Calculated properties

| Crystal | Space group | System | Theory | Remark | Result |
|---|---|---|---|---|---|
| C₁₈H₁₀Cl₂N₂O₄ | No. 14 | - | r2SCAN+D3(BJ) | - | unit cell dimension a 12.03 Å; unit cell dimension c 17.46 Å; ρ_calc 1.802 g cm⁻³; mean nearest-neighbor separation 1.202 Å; ∠(a, c) of the conventional cell 114.2 deg; d_min(C–first shell) 1.080 Å |
| Hf2Ru3N5 | I4/mmm | on the lattice of Hf2Ti3N5 | LDA | - | magnetic moment 0.10 μ_B/atom |
| SbAl₂B₂As₅ | No. 160 | - | r2SCAN | - | E_f 0.06 eV atom⁻¹ |
| Sc₂MoO₆ | No. 121 | - | HSE06 | - | ρ_calc 4.281 g cm⁻³; mean nearest-neighbor separation 1.923 Å; unit cell dimension a 3.873 Å; unit cell dimension c 14.58 Å; mean distance d_avg of the 6 nearest atoms from the Sc site 2.138 Å |
| SrCuPb | No. 194 | - | MS0 | doubtful: it relaxed to a cell whose proportions differ from the given one's by over 8% | E_f -0.34 eV atom⁻¹ |
| full-Heusler MnCo₂Al | - | -0.8% biaxial strain in the (110) plane | PBEsol+DMFT | - | largest screened d-shell local moment in the paramagnetic phase 3.147 Bohr magnetons; largest unscreened (instantaneous) d-shell local moment 3.389 Bohr magnetons |
| HfPSe | No. 71 | - | RPA@r2SCAN | doubtful: it includes the strain energy of another functional's geometry | E_f -1.21 eV atom⁻¹ |
| Sr2FeAsO6 | I4/m | spins ferromagnetic | PBEsol | - | magnetic moment 0.50 μ_B/atom |
| Al₄GaNP₄ | No. 44 | -1% uniaxial strain along [001] | PET-OMat-S (machine-learned potential) | - | E_strained − E_unstrained 0.473 meV/atom; tension-positive uniaxial stress -0.819 GPa |
| Ag₄CuAl₅ | No. 123 | - | MACE-MPA-0 (machine-learned potential) | - | elastic stiffness c44 11.10 GPa; Poisson's ratio (Voigt–Reuss–Hill average) 0.406; polycrystalline longitudinal elastic wave velocity v_l 4.068 km/s; v_t (polycrystal) 1.621 km/s; θ_D from elastic constants 216.8 K |
| MnFe₃Co₂Pt₄ | No. 25 | - | HSE06 | doubtful: it includes the strain energy of another functional's geometry | E_f -0.42 eV atom⁻¹ |
| Nb₅WCo₄ | No. 123 | - | r2SCAN | without LO-TO splitting | highest phonon wavenumber at q = 0 (without LO–TO splitting) 255 cm⁻¹ |